Computed values

According to harmonic transition-state theory on optB88-vdW//rev-vdW-DF2, the elementary step cyclo[CH2CH2CHCHCH]* → CpH* + H* over Ni(111) (remark: the same calculation in rev-vdW-DF2 missed its lab check on barriers) has a log10 of the forward rate constant in s⁻¹ at 200 °C of 9.3, a log10 of the forward rate constant in s⁻¹ at 300 °C of 9.9, a log10 of the forward rate constant in s⁻¹ at 400 °C of 10.4 and a log10 kb (s⁻¹ per site, unit coverages) at 300 °C of 7.2.

According to ωB97M-V//ωB97X-D3(BJ), gaseous InCl2(OMe2) (name: dichloro(dimethyl ether)indium) (remark: not checked against measurements) has an adiabatic IP of 6.90 eV.

At the detailed balance with unit sticking on rev-vdW-DF2 level, adsorbed SiI3N(C(CH3)(NCH3))(CH3) on the Ni/Si-terminated (111) surface of NiSi (remark: this method missed its lab check on binding energies; a lower, chelated state may have been missed; some starts fell apart, so it may be short-lived) shows a log10 k_des (s⁻¹) at 200 °C of 8.4, a log10 k_des (s⁻¹) at 300 °C of 10.5 and a log10 k_des (s⁻¹) at 400 °C of 12.0.

According to rev-vdW-DF2, H2 adsorbed on Al/Sc-terminated Al3Sc(111) has a smallest bond length between H of the adsorbate and Sc of the surface of 2.18 Å and an adsorbate H–H bond length of 0.78 Å.

At the r2SCAN+rVV10 level, SiH2I2 adsorbed on hydroxylated wurtzite ZnO(10-10), with 3.0 terminal OH, 3.0 bridging OH and 3.0 H2O per nm² (coverage 0.75 per nm², reacted: split into SiOH3I (with OH from the surface, unbound) and I (on Zn), 1 I-Si bond opened) (remark: not checked against measurements; other products may be lower) shows a reaction energy for chemisorption from the gas, with reaction at the surface (negative = exothermic) of -2.06 eV.

At the r2SCAN ΔSCF on r2SCAN+rVV10 geometries level, a C atom (in C5H10O2; bonded to 2 O and C, and to C of the surface) of reacted tBuCOOH (turned into C6H13O2 (with CH3 from the slab, on Si)) on trimethylsilylated α-cristobalite SiO2(101) (2.4 OSiMe3/nm², 2.4 OH/nm²) (surface concentration Γ = 0.61 nm⁻²) (remark: not checked against measurements; one of several forms of this termination; other products may be lower) shows a core-level C 1s binding-energy shift (relative to C bonded to 2 O and C in gaseous tBuCOOH) of -1.60 eV, an initial-state part of the C 1s shift (relative to C bonded to 2 O and C in gaseous tBuCOOH) of -0.14 eV and a final-state (screening) part of the C 1s shift (relative to C bonded to 2 O and C in gaseous tBuCOOH) of -1.46 eV.

According to rev-vdW-DF2, HfI4 adsorbed on the Ir(111)(2×2)-O surface with O in fcc hollows at 1/4 ML (molecular adsorbate, areal density 0.98 nm⁻²) (remark: not checked against measurements; partly dissociated, with a bond stretched by over 18%; at best metastable, as a reacted form is lower in r2SCAN+rVV10; a bond of the surface opens) has an Ead (negative values indicate attraction to the surface) of -4.02 eV.

According to r2SCAN+rVV10, a free-standing (001) slab of monoclinic (P21/c) ZrO2 with 6 cation layers (HCl coverage of 1 per 27 Å² on each side) (remark: not checked against measurements; sensitive to the arrangement of H) has an average nearest-neighbour bond length in cation plane 1 starting from the higher-vacuum-level face of 2.120 Å, an average nearest-neighbour bond length in cation plane 2 starting from the higher-vacuum-level face of 2.142 Å, an average nearest-neighbour bond length in cation plane 3 starting from the higher-vacuum-level face of 2.143 Å, an average nearest-neighbour bond length in cation plane 4 starting from the higher-vacuum-level face of 2.142 Å, an average nearest-neighbour bond length in cation plane 5 starting from the higher-vacuum-level face of 2.142 Å and an average nearest-neighbour bond length in cation plane 6 starting from the higher-vacuum-level face of 2.121 Å.